the study of a defect (r²SCAN, against HSE06's band edges) gives H in an interstitial position (H_i) in SSc2Se2 [C2/m] a formation energy of the defect with the Fermi level at mid-gap, under growth conditions that favour it of 1.18 eV. the study of a defect (r²SCAN, against HSE06's band edges, with one trapped carrier's self-interaction removed) predicts that a Sr substitutional on La (Sr_La) in LaO4Y [Cm] has a formation energy of the defect with the Fermi level at mid-gap, under growth conditions that favour it of -1.08 eV. the study of a defect (r²SCAN, against HSE06's band edges) gives Ni in an interstitial position (Ni_i) in ordered Sn0.5Ge0.5O2 [Cmmm] a formation energy of the defect with the Fermi level at mid-gap, under growth conditions that favour it of 0.42 eV and a formation energy of the interstitial with the Fermi level at midgap, referenced to the pure element of 0.30 eV. the study of a defect (r²SCAN+rVV10, against HSE06's band edges) predicts that a Pt substitutional on Al (Pt_Al) in Al2BiP [I-42d] has a formation energy of the defect with the Fermi level at mid-gap, under growth conditions that favour it of 4.21 eV. the study of a defect (r²SCAN+rVV10, against HSE06's band edges) predicts that a Tl substitutional on Hg (Tl_Hg) in BeHgTe2 [I-42d] has a formation energy of the defect with the Fermi level at mid-gap, under growth conditions that favour it of 0.96 eV. the study of a defect (r²SCAN, against HSE06's band edges) predicts that interstitial Li in Mg3BN3 [P4/mmm] has a formation energy of the defect with the Fermi level at mid-gap, under growth conditions that favour it of 1.81 eV and a formation energy of the interstitial with the Fermi level at midgap, referenced to the pure element of 1.50 eV. the study of a defect (r²SCAN+rVV10, against HSE06's band edges) gives interstitial H in BaSn2S3 [P21/m] a formation energy of the defect with the Fermi level at mid-gap, under growth conditions that favour it of 1.54 eV. the study of a defect (r²SCAN, against HSE06's band edges, with one trapped carrier's self-interaction removed) gives an Al-on-Ga antisite defect (Al_Ga) in ordered Ga0.5Al1.5O3 [P-1] a formation energy of the defect with the Fermi level at mid-gap, under growth conditions that favour it of -0.02 eV. the study of a defect (r²SCAN, against HSE06's band edges) gives Na in an interstitial position (Na_i) in wurtz-stannite Cu2MgS4Si a formation energy of the defect with the Fermi level at mid-gap, under growth conditions that favour it of 2.24 eV and a formation energy of the interstitial with the Fermi level at midgap, referenced to the pure element of 0.38 eV. the study of a defect (r²SCAN, against HSE06's band edges) gives interstitial Na in Ag2(ClO4)(SCN) [C2/c] a formation energy of the defect with the Fermi level at mid-gap, under growth conditions that favour it of 2.38 eV and a formation energy of the interstitial with the Fermi level at midgap, referenced to the pure element of -1.51 eV. the study of a defect (r²SCAN, against HSE06's band edges) gives Cd on Al's site in Ga3AlP4 [P-43m] a formation energy of the defect with the Fermi level at mid-gap, under growth conditions that favour it of 0.46 eV. the study of a defect (r²SCAN, against HSE06's band edges) predicts that interstitial Be in Cd2Ta2O7 [Fd-3m] has a formation energy of the defect with the Fermi level at mid-gap, under growth conditions that favour it of -1.08 eV and a formation energy of the interstitial with the Fermi level at midgap, referenced to the pure element of -4.26 eV. the study of a defect (r²SCAN, against HSE06's band edges) predicts that a Mn substitutional on Sc (Mn_Sc) in O6Sc3Y [P2_1/m] has a formation energy of the defect with the Fermi level at mid-gap, under growth conditions that favour it of 0.21 eV. the study of a defect (r²SCAN, against HSE06's band edges) predicts that Al in an interstitial position (Al_i) in Nb8O14Sr [Pbam] has a formation energy of the defect with the Fermi level at mid-gap, under growth conditions that favour it of -0.13 eV and a formation energy of the interstitial with the Fermi level at midgap, referenced to the pure element of -2.11 eV. the study of a defect (r²SCAN, against HSE06's band edges) predicts that a Li substitutional on Cd (Li_Cd) in CdP4Si2Zn [I-4] has a formation energy of the defect with the Fermi level at mid-gap, under growth conditions that favour it of 0.32 eV and a defect formation energy at mid-gap on the lowest-energy site under the most favorable growth conditions of 0.32 eV. the study of a defect (r²SCAN, against HSE06's band edges, with one trapped carrier's self-interaction removed) predicts that an Ag substitutional on Ga (Ag_Ga) in ordered In0.25Ga0.75N [Cm] has a formation energy of the defect with the Fermi level at mid-gap, under growth conditions that favour it of 4.53 eV and a defect formation energy at mid-gap on the lowest-energy site under the most favorable growth conditions of 4.53 eV.